First-principles data

formula  space group  theory  ∂Pa/∂T at constant strain at 300 K [MPa/K]  compressive thermal stress along b per unit temperature rise in a fixed cell at 300 K [MPa/K]  thermal pressure coefficient along the c axis at 300 K [MPa/K]
theta-CuAl2  I4/mcm  r2SCAN  4.7  4.7  5.2
orthorhombic SrAu3In3  Pmmn  r2SCAN  4.2  3.8  3.6
CrB-type calcium monosilicide  -  r2SCAN  2.2  2.2  2.0
tetragonal Ag3Ga2AlSe6  I-4  r2SCAN  1.2  1.2  0.81